Calculated properties

trigonal MgHg2SeTe2 in #156 was studied in DFT (PBEsol), where its volume equals 32.2 Å³/atom. Within rVV10, AlSiTe3 in C2/m (+1.5% biaxial strain in the (001) plane) is found to have a volume of 30.8 Å³/atom. rhombohedral Pb4GeS4Se in #160 was studied in HSE06 hybrid DFT, where its calculated smallest direct gap equals 0.849 eV. Cu2MnTiS2Se2 in Fmm2 was studied in DFT (PBEsol) (remark: not the ground state), where its hole mass (harmonic mean over directions) equals 0.362 m_e, its shear modulus (Hill average) equals 15.07 GPa, its Young's modulus (Hill average) equals 42.44 GPa, its largest spin moment on one atom equals 3.956 μB, its Poisson's ratio (Hill average) equals 0.408 and its longitudinal speed of sound in a polycrystal equals 4.544 km/s. rhombohedral Ti3Si4C7 in #160 (-1% biaxial strain in the (10-10) plane) was studied in HSE06 hybrid DFT, where its volume equals 11.2 Å³/atom. VTiCN in R3m (at 2.5 GPa) was studied in DFT (PBEsol), where its density of states within about 0.2 eV of the Fermi level equals 0.404 states/eV per atom and its mean Fermi velocity equals 4.458 10⁵ m/s. Within DFT-LDA, monoclinic Mg2PbGeP2As2 in #5 is found to have a calculated band gap of 0.62 eV. Hf3ZrTi2N6 in P4/mmm was studied in r2SCAN meta-GGA, where its lattice constant a equals 3.153 Å, its lattice constant c equals 13.38 Å, its density equals 10.07 g/cm³ and its mean distance to the nearest neighbour equals 2.184 Å. trigonal BaOsAsO6 in #149 was studied in DFT (PBEsol) (remark: not the ground state; doubtful), where its lowest optical phonon at the zone centre (negative if imaginary) equals 85.01 cm⁻¹. Within DFT (PBEsol), cubic CaAlF6 in #225 (+1.5% uniaxial strain along [111]) is found to have a density of states within about 0.2 eV of the Fermi level of 1.376 states/eV per atom, an energy relative to the unstrained cell of 0.233 meV/atom and a uniaxial stress, positive in tension of 0.304 GPa. Within DFT-LDA, tetragonal MgLuNS in #123 is found to have a lowest optical phonon at the zone centre (negative if imaginary) of -227.1 cm⁻¹. orthorhombic La2GaSi2 in #71 was studied in HSE06 hybrid DFT, where its density of states within about 0.2 eV of the Fermi level equals 0.499 states/eV per atom.